Computed values

r²SCAN+U gives SrMoSbO6 in #163 a conduction-band density-of-states effective mass of 9.7 m_e, an effective density of states at the conduction band edge at 300 K of 7.6e+20 per cm³, a splitting between the lowest CB and the next like-spin CB of 0.00 eV, an effective hole mass of 5.4 m_e, a hole DOS mass m_dh of 8.5 m_e and a N_V (300 K) of 6.2e+20 per cm³. r²SCAN+rVV10 predicts that RbSrLaBr6 in #163 has a conduction-band density-of-states effective mass of 40 m_e, an effective density of states at the conduction band edge at 300 K of 6.5e+21 per cm³, an energy of the next conduction band above the lowest one of 0.00 eV, an effective hole mass of 5.0 m_e, a hole DOS mass m_dh of 10 m_e and a N_V (300 K) of 8.5e+20 per cm³.